First-principles data

Within DFT-PBEsol, GaRh2Mg [Fm-3m] is found to have a square-wire resistivity ρ (w = 8 nm, T = 300 K) of 17.9 μΩ cm. BaCaLaH7 [P3m1] was studied in DFT-r2SCAN, where its mass density equals 3.73 g/cm3, its energy above the convex hull of competing phases equals 40 meV/atom and its atomization energy per atom equals 3.07 eV atom⁻¹. Within r2SCAN+rVV10, SnSeS [P21/m] is found to have a net magnetic moment μ of 0.00 μB/atom. Within DFT-HSE06, Cu4TiTe4 [P-43m] is found to have a calculated minimum vertical gap between the valence and conduction bands of 1.70 eV and a mass density of 6.17 g/cm3. BaCsSb [P6_3/mmc] was studied in DFT-r2SCAN, where its enthalpy of formation equals -0.99 eV atom⁻¹. Within DFT-HSE06, Hg2WO4 [C2/c] is found to have a calculated energy gap of 2.79 eV. Within DD-r2SCANH with spin-orbit coupling, 2D layered perovskite Cs3Sb2I9 is found to have a DD-r²SCANH direct–fundamental gap difference E_g,dir − E_g of 0.03 eV. K6HCl3 [P3m1] was studied in DFT-r2SCAN, where its lowest plasma energy E_p over electric-field directions equals 0.00 eV, its solar absorptivity of a planar surface equals 55 %, its Q_LSP (−ε′/ε″) at 633 nm equals 8.14, its reflectivity at 633 nm equals 37 % and its variation of reflectance R with polarisation at 633 nm equals 93 points. Within r2SCAN, harmonic, Li2NaCl3 [Cmc2_1] is found to have a r2SCAN-calculated lowest optical vibrational frequency at Γ (minus sign for imaginary modes) of 64 cm-1, an ω_max(Γ) (r2SCAN, no LO-TO splitting) of 371 cm-1, a lowest phonon frequency at cell-doubling wave vectors from r2SCAN (negative values denote imaginary modes) of 23 cm-1, a r²SCAN minimum phonon frequency (negative if imaginary, otherwise set to 0) of 0 cm-1, a r²SCAN maximum phonon frequency ω_max of 425 cm-1 and an average phonon frequency ⟨ω⟩ calculated with r2SCAN of 202 cm-1. Within r2SCAN+rVV10, Al4BaO7 [P-31c] is found to have an enthalpy of formation of -3.37 eV atom⁻¹. MoCaBa3O7 [P2_1/m] was studied in DFT-r2SCAN, where its calculated minimum vertical gap between the valence and conduction bands equals 2.22 eV. Within PBEsol, from the optical spectrum, Zn2AuCaP2 [P6_3/mmc] (wavelength: 633, thickness: 10) is found to have a plasma frequency of the Drude term of 2.93 eV. Within DFT-r2SCAN, PdMgY [P-62m] is found to have a ρ_ph(300 K) along the best-conducting direction (r2SCAN) of 36.30 μΩ cm. Li2CdSnS4 [I-42m] was studied in DFT-r2SCAN, where its ε_inf equals 4.69, its lowest zone-centre optical mode frequency equals 72 cm-1 and its highest phonon frequency at Γ with the non-analytical term correction equals 416 cm-1. Within r2SCAN+rVV10, HgSrI [P4/nmm] is found to have a lowest plasma energy E_p over electric-field directions of 0.68 eV, a solar absorptivity of a planar surface of 58 %, a Q_LSP (−ε′/ε″) at 633 nm of 0.00 and a reflectivity at 633 nm of 32 %. Within PBEsol, from the optical spectrum, InNi3C [Pm-3m] (wavelength: 633, thickness: 10) is found to have a plasma frequency of the Drude term of 3.91 eV. AgRaTeF [P4/nmm] was studied in DFT-r2SCAN, where its ε_∞ (r2SCAN) equals 5.69. Within DFT-r2SCAN, TiScGe [P4/nmm] (remark: the magnetic order is undecided) is found to have a net magnetic moment μ of 0.00 μB/atom. NdTiO2N [P212121] was studied in DFT-r2SCAN, where its ε_inf equals 7.13, its lowest optical phonon frequency equals 91 cm-1, its highest phonon frequency at Γ with the non-analytical term correction equals 899 cm-1, its refractive index for light polarised along the slowest principal axis equals 2.83 and its largest principal Born effective charge of Ti equals 6.86 e. Within DFT-r2SCAN, ScSr2SbO6 [P2_1/c] is found to have a V/N of 13.0 A^3/atom. AlLuN2 [P3m1] was studied in r2SCAN+rVV10, where its V/N equals 12.3 A^3/atom. Within DFT-r2SCAN, NiCaPN [P4/nmm] is found to have an enthalpy of formation of -1.10 eV atom⁻¹. PdNa2O2 [Immm] was studied in DFT-r2SCAN, where its net magnetic moment μ equals 0.00 μB/atom. Cs6S3Br7 [P2] was studied in an independent-particle absorption spectrum (r2SCAN+rVV10, shifted to HSE06's gap), where its 589 nm birefringence equals 0.334, its 589 nm refractive index equals 1.97 and its calculated offset of the absorption edge above E_g equals 0.12 eV. Within DFT-PBEsol, Mo12Zr2P7 [P-6] is found to have a mass density of 8.22 g/cm3 and a DOS at the Fermi level of 0.73 per eV per atom. Within r2SCAN+rVV10, NiLiN [P4/mmm] is found to have an enthalpy of formation of -0.16 eV atom⁻¹. Within r2SCAN+rVV10, Ca2Cs3H4F3 [I4/mmm] is found to have a V/N of 20.1 A^3/atom. Pd4Zr3As4 [P-43m] was studied in derived from perturbation theory for the dielectric response (r2SCAN), where its refractive index for light polarised along the slowest principal axis equals 4.24 and its average Pd BEC equals -2.13 e. Tl4GeO4 [I4_1/a] was studied in r2SCAN, averaged at 300 K, where its avg. m_h* equals 1.30 m_e. ScBi2O4Cl [P4/mmm] was studied in r2SCAN+rVV10, where its mass density equals 7.53 g/cm3, its energy above the convex hull of competing phases equals 8 meV/atom and its atomization energy per atom equals 4.96 eV atom⁻¹. InPtLi2 [F-43m] was studied in phonons alone in PBEsol, at 300 K, where its 300 K mean free path of conduction electrons equals 11.2 nm. SnHf2C MAX phase was studied in DFT-PBEsol, where its mass density equals 11.95 g/cm3 and its DOS at the Fermi level equals 0.39 per eV per atom. Measurements on SnHf2C (P63/mmc) find a density of 11.8 g/cm³ (theoretical density from lattice parameters).